Simulation summary

- Si: the Si(001) surface with 4 Cl added and 2 Si removed, structure c6d978: PBEsol ΔE vs. initial structure 0.20 eV
- HfO2: monoclinic HfO2 with 2 N added and 1 O removed, in charge state −2, structure bed711: PBEsol ΔE vs. initial structure -0.15 eV